{"formula": "Zr3RhPt2Zn3", "sg": "P-62m", "xc": "r2SCAN", "principal component of the electric field gradient at the platinum site [×10²¹ V/m²]": 35.3, "asymmetry parameter of the electric field gradient at Pt": 0.00}
{"formula": "SrPdAuSi2", "sg": "I-4m2", "xc": "r2SCAN", "principal component of the electric field gradient at the gold site [×10²¹ V/m²]": 2.93, "asymmetry parameter of the electric field gradient at Au": 0.00, "Au quadrupolar coupling constant CQ (absolute value) [MHz]": 38.8, "highest NQR transition frequency for Au [MHz]": 19.4}